DFT results

PBEsol on HSE06 geometries gives the point defect Pt_Ga in gallium monoarsenide (charge 0, spin 3/2, about Td symmetry, nucleus: As with 4 Ga at 2.45 to 2.46 Å, 6.18 Å from the atom with the most spin, mean of 12 alike) (remark: the ground state is unsure) a ⁷⁵As nuclear quadrupole coupling constant of 5.74 MHz and a net unpaired spin inside the atomic Voronoi polyhedron of 0.033 electrons.